Calculated properties

tetragonal Zr2PdNi3In2 (space group P-4m2, No. 115); BLYP; electronic DOS in a window of about ±0.2 eV centered on the Fermi energy: 0.807 states/eV per atom
cubic MnAl (space group Pm-3m, No. 221), uniaxial strain ∥ [111]: -1.5%; TM; electronic DOS in a window of about ±0.2 eV centered on the Fermi energy: 0.943 states/eV per atom; average Fermi velocity: 2.793 10⁵ m/s; spin polarization ratio near the Fermi energy: -83.20 %; max. atomic spin moment ms: 1.894 μB; elastic strain energy: 0.419 meV atom⁻¹; σ (uniaxial, tension positive): -2.018 GPa; vs lab value: unstrained MnAl (τ, P4/mmm): ordered moment 1.94 μB (for Mn)